DFT results

## Ta3WC4 (space group C2/m), C2/m order with 46% unlike pairs
SevenNet-l3i5 (machine-learned potential) results
relative energy vs. C2/c ordering: 8.715 meV/atom

## CrHf2N3 (space group C2/m, #12), C2/m order
LDA results
remark: doubtful: it includes the strain energy of another functional's geometry
relative energy vs. C2/c ordering: -2.192 meV/atom

## Li2O3Ti (space group Immm, #71)
rigid-ion Morse (force field) results
relative energy vs. C2/c ordering: -25.48 meV/atom

## HfLi2O3 (space group Immm, #71)
PBE results
remark: doubtful: it includes the strain energy of another functional's geometry
relative energy vs. C2/c ordering: 10.97 meV/atom